{"formula": "SiO2(101) (α-cristobalite, 4.9 single silanols/nm²)", "case": "reaction O-Al(iBu)2* + H2O → O-Al(iBu)(OH)* + isobutane (co-reactant's ligand exchange; following O-H* + Al(iBu)3 → O-Al(iBu)2* + isobutane; the grafted Al is bonded to one O and one OH of the surface), 1.63 nm² supercell", "xc": "RPBE//r²SCAN+rVV10", "remark": "not checked against measurements", "final-state energy with the by-product desorbed, referenced to the isolated reactants [eV]": -1.36, "energy of the separated products relative to the separated reactants for the best site identified [eV]": -2.03, "reaction energy ΔEr before product desorption, referenced to the separated reactants [eV]": -1.11, "energy cost of releasing the product molecule from the surface into the gas phase [eV]": -0.25}
{"formula": "a 3-layer stack of BN in Ab Bc Cb stacking", "case": "sites lettered from the bottom, anions in capitals", "xc": "optB86b-vdW", "remark": "not checked against measurements; this method probably binds layers somewhat too strongly", "Eb per interface [meV/Å²]": 24.86}
{"formula": "the aqueous cleavage of the In-O bond of [In(OH)3-OSi(OH)3]⁻ (a cluster model of a silicate of In) by HF2⁻", "case": "3 further explicit waters, etchant at 1 mol/L, an alternative to the lowest path found, a path on which the metal first binds the new group", "xc": "r²SCAN-D4/SMD//B3LYP-D4", "remark": "this method missed its lab check; continuum solvation is poor at so high a charge; the metal has fewer neighbors than in many solids, so may react far more easily than its film; the metal may hold too few waters; ωB97M-V's barriers on metals are below measured ones; forms with a further bridge, which can be much lower, were left out", "Gibbs free energy barrier at 25 °C (largest rise from the reactants or any preceding minimum) [kJ mol⁻¹]": 22.9}
{"formula": "a shorted capacitor of tetragonal (P4mm) KNbO3 (001) between Pt(001) electrodes", "case": "16 cation planes thick, ending in NbO2 below and KO above, fcc Pt strained to fit the film, abrupt single-domain model, polarized toward the top interface, reached by spontaneous reversal from the opposite polarity, at the interface that the polarization points toward", "xc": "r²SCAN+rVV10", "remark": "not checked against measurements", "surface density of contacts between the film's O and the electrode's Pt [per nm²]": 6.3, "closest O(film)···Pt(electrode) contact [Å]": 2.23, "interatomic distance averaged over O(film)···Pt(electrode) contacts [Å]": 2.23, "surface density of contacts between the film's K and the electrode's Pt [per nm²]": 31.7, "closest K(film)···Pt(electrode) contact [Å]": 2.80, "interatomic distance averaged over K(film)···Pt(electrode) contacts [Å]": 3.50}
{"formula": "Al2 Au1", "sg": "#225", "case": "unsupported (110) film with a thickness of 2.34 nm, made, 11-monolayer film, J ∥ [1-10], 300 K", "xc": "r²SCAN", "remark": "not checked against measurements", "ballistic conductance normalised to width [G₀/nm]": 18.8, "ballistic Landauer conductance per cross-sectional area G/A [×10¹⁵ S/m²]": 0.625, "ballistic conductance per unit area normalised by its bulk value": 0.878, "conductivity normalised by its bulk value at the same constant τ": 0.773}
{"formula": "(110) MgF2", "case": "reaction Mg* + F* + C2H6(g) → Mg(C2H5)* + HF(g) at a top Mg atom (originally bonded to 5 F), 1.58 nm² surface cell", "xc": "RPBE//r²SCAN+rVV10", "remark": "not checked against measurements", "reaction energy of the ligand's uptake [eV]": 3.88}
{"formula": "fluorite CaF2", "case": "migration of the N interstitial, path: the lowest for long-range travel, charge +1", "xc": "HSE06", "remark": "not checked against measurements", "migration barrier Em [eV]": 0.97, "activation volume for migration (positive when the barrier increases with pressure) [Å³]": -0.4}
{"formula": "an O vacancy near the interface of amorphous ZrO2 on amorphous SiO2", "case": "1.4 Å into the amorphous SiO2 from interface 2, at a site bonded to 2 Si + 1 Zr, Fermi level at the VBM of amorphous ZrO2, against O2 molecules", "xc": "HISS", "remark": "one site in one model; not checked against measurements", "E_form(q = +2) [eV]": -2.53, "E_form(q = +1) [eV]": 2.29, "E_form(q = 0) [eV]": 6.04}
{"formula": "lone Cu adatom on an octahedrally coordinated (1T) PtS2 monolayer", "xc": "PBEsol", "remark": "the same calculation in r2SCAN+rVV10 missed its lab check on metal adatoms", "adatom adsorption energy, E_ads = E(slab+atom) − E(slab) − E(atom) [eV]": -2.267}
{"formula": "a 6-atom Mg cluster on bare GaAs(110)", "case": "lowest form found, unreacted with the surface", "xc": "PBEsol", "remark": "the same calculation in r2SCAN+rVV10 missed its lab check; a larger cell may hold a lower, longer shape; the flat form isn't level", "energy to split into supported clusters of 4 and 2 atoms [eV]": 0.77}
{"formula": "interstitial H near the interface of amorphous SiO2 on monolayer MoS2", "case": "0.4 Å into the monolayer MoS2 from interface 1, bonded to 1 O at charge +1, bonded to 1 S at charge -1", "xc": "HISS", "remark": "one site in one model; its depth differs with its charge; the same calculation in HSE06 missed its lab check", "Hubbard U of the defect level, U_eff, with q = 0 as the middle charge state [eV]": 0.32}
{"formula": "clean GaP(001)-2×4 mixed-dimer model", "case": "reaction Sb(CH3)3(g) → Sb(CH3)2* + CH3* (dissociative adsorption; Sb(CH3)2 goes to the P atom and CH3 to the Ga atom) at the two atoms of one dimer (bare Ga and bare P), 2.36 nm² supercell", "xc": "r²SCAN+rVV10", "remark": "so low a frequency is only rough", "transition-state ν_imag (lower bound) [cm^-1]": 172}
{"formula": "Al1 Co1", "sg": "#221", "case": "P interstitial defect (P_i), in equilibrium with PH3 and H2 at 1 bar each, compound phases excluded", "xc": "r²SCAN", "remark": "not checked against measurements; run without spin, though r2SCAN would give the crystal moments; the small cell strains the interstitial, raising its energy", "log₁₀ solubility of P (P/host atomic ratio) at 100 °C": -83.7, "log₁₀ solubility of P (P/host atomic ratio) at 400 °C": -45.8, "log₁₀ solubility of P (P/host atomic ratio) at 800 °C": -28.1}
{"formula": "2H-AlN", "case": "B on the Al site adjacent to an Al vacancy (BAl–VAl), C1 geometry, q = 0", "xc": "r²SCAN", "remark": "the ground state's spin is unsure", "d_min(B–N) at the defect [Å]": 1.589, "total magnetic moment (spin contribution) [Bohr magnetons]": 3}
{"formula": "ordered Hf0.5Zr0.5O2", "sg": "#7", "case": "Co on the Hf site (CoHf), polar orthorhombic phase, Hf and Zr in alternate (001) planes, charge 0, spin 5/2, about C1 symmetry, nucleus: O with 1 Hf at 2.02 Å, 1 Co at 2.09 Å and 1 Zr at 2.12 Å, 2.09 Å from the atom with the most spin", "xc": "HSE06", "remark": "a lower, rearranged state exists", "¹⁷O isotropic hyperfine coupling constant [MHz]": -12.2, "electron–nuclear dipolar coupling constant T for ¹⁷O (A∥ = A_iso + 2T) [MHz]": -3.59, "CQ(¹⁷O) [MHz]": -2.33, "η": 0.81, "net spin within the atom's Voronoi cell [electrons]": 0.134, "s-orbital spin population in the atom's PAW sphere [electrons]": 0.008}
{"formula": "germanium vacancy close to the Ge(001)/Al2O3 interface", "case": "in Ge, 7.6 Å from interface 1 (upper Ge(001) face in contact with Al2O3), site coordinated by 4 Ge", "xc": "HSE06", "remark": "one site in one model; one charge is only metastable; not converged with the cell's size; this method missed its lab check", "thermodynamic transition level ε(0/-1) relative to the Ge valence band maximum [eV]": -0.01, "EC − Et (0/-1, Ge) [eV]": 0.68, "Et − Ev (0/-1), a-Al2O3 [eV]": 2.27, "CTL (0/-1) depth below the a-Al2O3 CBM [eV]": 3.17}